Calculated properties

Calculations on the neutral point defect V(Cl) (site 2 of 2) in KLaIn2Cl6 in R3 (30-atom cell) with LDA yield a net spin magnetization integrated over the cell of 1 μ_B and a max. atomic spin moment ms of 0.391 μ_B.

With PBEsol, we obtain for the point defect Be(B) (6-fold site) in alpha-B in R-3m (1 in 48) (remark: doubtful: the moment doesn't fit the electron count, so bands are partly filled on this k-mesh) a net spin magnetization integrated over the cell of 0.852 μ_B and a max. atomic spin moment ms of 0.180 μ_B.

Calculations on the point defect P(Te) (site 2 of 2) in ordered BaSe0.25Te0.75 in Pmmm (1 in 12) with PBEsol yield a net spin magnetization integrated over the cell of 1 μ_B and a max. atomic spin moment ms of 0.520 μ_B.

With SCAN+rVV10, we obtain for a neutral P-on-Al antisite (site 1 of 2) in Ga2Al4P3Sb3 in P-4m2 (24-atom cell) a net spin magnetization integrated over the cell of 0.000 μ_B and a max. atomic spin moment ms of 0.000 μ_B.